[r2SCAN] triclinic Zn8Ga4TaSb3N16 (P1), (010)-oriented surface: surface energy per unit area = 1.4 J/m2